Calculated properties

We ran RPBE + transition-state theory with r2SCAN vibrations on Mo₅Si₃ (I4/mcm, tetragonal) (stoichiometric crystal) (remark: the same calculation in r2SCAN missed its lab check on diffusion in compounds; a lower path may exist) and found that its E_a of the formula-unit net-transport diffusivity (not tracer) at 300 °C, ⊥ c is 5.23 eV, its log10 D of whole formula units (D in cm²/s, net transport, not tracer) at 100 °C, perpendicular to the c axis is -69.6, its log10 D of whole formula units (D in cm²/s, net transport, not tracer) at 300 °C, perpendicular to the c axis is -44.8 and its log10 D of whole formula units (D in cm²/s, net transport, not tracer) at 400 °C, perpendicular to the c axis is -38.0.